Computed values

bare Cu(111) versus amorphous Si₃N₄ with 4.3 NH₂ and 4.3 NH per nm², initial uptake of bis(acetylacetonato)dioxomolybdenum with no inhibitor, precursor pressure of 10 Pa | transition-state theory on rev-vdW-DF2//r2SCAN+rVV10 (no better than guessing on published processes) (remark: this method missed its lab check on sticking probabilities; first steps on ideal surfaces, not a film's selectivity; one patch of a glass that a learned potential made; the slab has a lower form; this approach missed its lab check on selectivity; uptake on Cu(111) may be too high; uptake on Si3N4 may be too low) | decadic logarithm of the uptake rate ratio r(Cu(111))/r(Si₃N₄) at 250 °C: 0.9 | decadic logarithm of the uptake rate ratio r(Cu(111))/r(Si₃N₄) at 350 °C: 0.7